DFT results

rev-vdW-DF2//r2SCAN+rVV10 gives the etch step (*Si)2(*SiBr)SiBr + H2O(g) → (*Si)2(*SiBr)Si(OH) + HBr(g) (H2O replacing Br) on Si(100)-(2×1):Br with one Br per dimer atom (in-plane cell area of 1.18 nm²) (remark: not checked against measurements) an adsorption energy before reaction (negative if bound) of -0.26 eV, a reaction energy (from the separated reactants to the separated products) of 0.16 eV, a reaction energy (from the separated reactants to the adsorbed products, before desorption) of -0.12 eV and a desorption energy of the gaseous product of 0.28 eV.